First-principles data

Crystal; Theory; K_0 [GPa]
half-Heusler HfNiPb; PET-OMat-S (machine-learned potential); 119